First-principles data

With r2SCAN, we obtain for H_i in a-InGaZnO4 (mean over O sites bonded to 2 In + 1 Ga) (remark: a learned potential made the glass; not checked against measurements) an energy referenced to the average over O sites, charge +1 of -0.16 eV.

With transition-state theory on ωB97M-V//PBE0-D3(BJ), we obtain for the gas-phase reaction Se(NHMe)2 → SeH(NHMe) + HN=CH2 (remark: not checked against measurements) a log10 of the high-pressure-limit rate constant in s⁻¹ at 200 °C of -11.2, a log10 of the high-pressure-limit rate constant in s⁻¹ at 300 °C of -6.8 and a log10 of the high-pressure-limit rate constant in s⁻¹ at 400 °C of -3.8.

With CCSD(T)//ωB97X-D3(BJ), we obtain for gaseous SnH(NH2)2 (name: diamidohydridotin) (remark: not checked against measurements) a vertical ionization energy of 7.41 eV, an adiabatic ionisation energy of 6.63 eV, an EA_vert of 1.19 eV, an adiabatic electron affinity EA_ad of 1.92 eV and a VDE of the anion of 2.66 eV.

Calculations on an ordered monolayer of the phosphonic acid C11H25O3P (R-PO(OH)2 → RPO3H* + ½ H2, R = undecyl) on bare (110)-oriented tungsten surface (3.54 molecules per nm², 1 per cell) with optB88-vdW on rev-vdW-DF2 geometries (remark: not checked against measurements; noisy by about 0.05 eV) yield a surface work function prior to functionalisation of 5.06 eV.

With r²SCAN+rVV10, we obtain for Y-doped wurtzite GaN with Y on 16.7% of cation sites ((0001) film at +3% biaxial strain, one quasi-random Ga40Y8N48 cell, lowest unconstrained path found for polarization reversal in 48 formula units) (remark: not checked against measurements) an activation barrier for ferroelectric switching of 76.3 meV per formula unit.

With r²SCAN+rVV10, we obtain for the 6-cation-layer α-Al2O3(10-10) slab (corundum, R-3c) in vacuum (indexed on a 4.8 × 4.8 × 13.0 Å cell, bare) (remark: this method missed its lab check) a bulk-referenced out-of-plane strain between cation planes 1 and 2 (labeled from the surface, two-face average) of -18.9 %, a bulk-referenced out-of-plane strain between cation planes 2 and 3 (labeled from the surface, two-face average) of 16.0 % and a bulk-referenced out-of-plane strain between cation planes 3 and 4 (labeled from the surface, two-face average) of -10.5 %.

Calculations on a Ta(i) center in ordered Ga0.125Al0.875N (Cm) (an ordered alloy) with r2SCAN (remark: the spin is unsure; a lower state may be missing) yield a number of unpaired spins in charge state +5 of 0.0, a number of unpaired spins in charge state +3 of 2, a number of unpaired spins in charge state +1 of 2, a number of unpaired spins in charge state 0 of 1, a number of unpaired spins in charge state -1 of 0.0 and a m_loc(Ta), q = +3, PAW-sphere projection of 1.12 μ_B.

Calculations on the gas-phase dissociative electron attachment e⁻ + SO2Br → SOBr⁻ + O with CCSD(T)//ωB97X-D3(BJ) (remark: not checked against measurements; a ground state's spin is unsure) yield a 0 K thermochemical limit for the reaction of 1.63 eV.